Simulation summary

According to r2SCAN ΔSCF on r2SCAN+rVV10 geometries, a C atom (in a molecule with no bond to the surface; bonded to H and 2 C) of intact adsorbed 2,2,6,6-tetramethyl-3,5-heptanedione (enol) on SiO2(101) (α-cristobalite, OSiMe3: 2.4 nm⁻², OH: 2.4 nm⁻²) (coverage 0.61 × 10¹⁴ cm⁻²) (remark: not checked against measurements; one of several forms of this termination) has a core-level C 1s binding-energy shift (relative to C bonded to H and 2 C in gaseous Hthd) of -0.05 eV, an initial-state part of the C 1s shift (relative to C bonded to H and 2 C in gaseous Hthd) of 0.61 eV and a final-state (screening) part of the C 1s shift (relative to C bonded to H and 2 C in gaseous Hthd) of -0.66 eV.
According to HSE06 ΔSCF on r2SCAN+rVV10 geometries, a C atom (in CH3Ga; bonded to 3 H and Ga) of the adsorbed product of the step O-H* + O-GaMe2* → (O)2GaMe* + CH4 (earlier: GaMe3 binds at O-H and loses Me as CH4) on hydroxylated β-Ga2O3(010) (5.8 terminal OH/nm², 5.8 bridging OH/nm²) (coverage 0.73 × 10¹⁴ cm⁻²) (remark: not checked against measurements; the product may have lower forms) has a core-level C 1s binding-energy shift (relative to C bonded to 3 H and Ga in gaseous GaMe3) of -1.04 eV.
At the PBEsol ΔSCF on r2SCAN+rVV10 geometries level, a C atom (bonded to H, 2 C and Ru; one of 7 alike) of intact adsorbed Ru(EtCp)2 on fluorinated (001) surface of monoclinic HfO2 with a bridging F coverage of 7.6 nm⁻² (coverage 0.95 × 10¹⁴ cm⁻²) (remark: not checked against measurements; one of several forms of this termination; the surface is metastable, as it has a lower form) shows a core-level C 1s binding-energy shift (relative to C bonded to H, 2 C and Ru in gaseous Ru(EtCp)2, a mean over 7 such atoms) of 0.06 eV.
At the r2SCAN ΔSCF on r2SCAN+rVV10 geometries level, a C atom (bonded to 2 O and C, and to W of the surface) of intact adsorbed CF3COOH on W(110) (clean surface) (coverage 0.88 × 10¹⁴ cm⁻²) (remark: not checked against measurements) shows a core-level C 1s binding-energy shift (relative to C bonded to 2 O and C in gaseous CF3COOH, after adding the adsorbate-free surface's work function) of -4.65 eV, an initial-state part of the C 1s shift (relative to C bonded to 2 O and C in gaseous CF3COOH, after adding the adsorbate-free surface's work function) of -0.80 eV and a final-state (screening) part of the C 1s shift (relative to C bonded to 2 O and C in gaseous CF3COOH, after adding the adsorbate-free surface's work function) of -3.85 eV.